bare tetragonal SrTiO3(001), TiO2-ended, etch step PF3(g) → F (on 1 Ti) + PF2 (on 1 O and 1 Ti) (PF3 breaking its P-F bond), 1.21 nm² cell
functional: r2SCAN+rVV10
F-P distance at the transition state (a bond that the reaction breaks): 1.68 Å
lower bound on the transition state's imaginary frequency: 81 cm-1

bare β-Si3N4(0001), etch step PF3(g) → F (on 1 Si) + PF2 (on 1 N and 1 Si) (PF3 breaking its P-F bond), 1.50 nm² cell
functional: r2SCAN+rVV10
remark: the saddle covers only a later part of the step; the surface is metastable, as it has a lower form
F-P distance at the transition state (a bond that the reaction breaks): 1.64 Å